Simulation summary

We ran HSE06 on an In atom occupying a Mg lattice site (In_Mg) in MgPtSc [P31m, No. 157] (1/9 substitution) and found that its density of states within about 0.4 eV of the Fermi level is 0.557 states/eV per atom.
We ran PBEsol on a neutral Ca antisite on the Mg site (Ca_Mg) in Ca5Mg [P-62m, No. 189] (simulation box of 36 atoms) and found that its density of states within about 0.4 eV of the Fermi level is 1.235 states/eV per atom.
When Cu3NiSeTe3 [R3m, No. 160] is calculated with LDA, the density of states within about 0.4 eV of the Fermi level is 0.732 states/eV per atom.
We ran HSE06 on Rh7Ni [Fm-3m] and found that its density of states within about 0.4 eV of the Fermi level is 0.756 states/eV per atom, its spin polarisation near the Fermi level is -10.02 % and its largest spin moment on one atom is 1.368 μB.
When a neutral vacant Ga site (Vac_Ga) (next to 8 Ga, 2 Sr and 2 Zn) in Ga9SrZn3 [P-1, No. 2] (simulation box of 26 atoms) is calculated with r2SCAN, the density of states within about 0.4 eV of the Fermi level is 0.335 states/eV per atom.
When CSi3Sn [C2/m, No. 12] is calculated with optB86b-vdW, the density of states within about 0.4 eV of the Fermi level is 0.304 states/eV per atom.
When Sb substituting for Bi in BaInBi4 [F-43m] (25% Sb) is calculated with WC (remark: doubtful: the cells may differ in a second way, such as a distortion that only some of them made, so their differences needn't come from the stated change), the density of states within about 0.4 eV of the Fermi level is 0.493 states/eV per atom.
We ran r2SCAN on a neutral vacant Ge site (Vac_Ge) in GaGeRu4Zn2 [P4/mmm, No. 123] (simulation box of 32 atoms) and found that its density of states within about 0.4 eV of the Fermi level is 1.095 states/eV per atom.
When AuSr2 [Pnnm, No. 58] is calculated with HSE12s, the density of states within about 0.4 eV of the Fermi level is 0.583 states/eV per atom.
When CrPd5Te [P4/mmm] is calculated with PBEsol (remark: not the ground state), the density of states within about 0.4 eV of the Fermi level is 0.837 states/eV per atom, the spin polarisation near the Fermi level is 62.75 % and the largest spin moment on one atom is 3.252 μB.
We ran HSE06 on As6MoTaW2 [Cm, No. 8] and found that its density of states within about 0.4 eV of the Fermi level is 0.317 states/eV per atom.
When an As atom occupying a Si lattice site (As_Si) in D88 Si3Zr5 (1/12 substitution) is calculated with HSE06, the density of states within about 0.4 eV of the Fermi level is 0.388 states/eV per atom.